Computed values

[DFT (r2SCAN)] amorphous InGaZnO₄, Zn atom (bonded to 5 O; 3.97 Å from the defect) at interstitial H (charge -1; as a hydroxyl; nearest metals Ga at 2.3 Å, Ga at 2.4 Å, Zn at 2.4 Å, In at 2.6 Å and Zn at 2.7 Å) (remark: such values missed their lab check; a learned potential made the glass; it may ionize in a larger cell; metals trap two of the electrons, and in HSE06 such forms are almost never as stable as charge +1; includes a lasting rearrangement of the glass; the sign means little, as η is near 1): quadrupole coupling C_Q of ⁶⁷Zn = -11.9 MHz, field-gradient asymmetry η = 0.92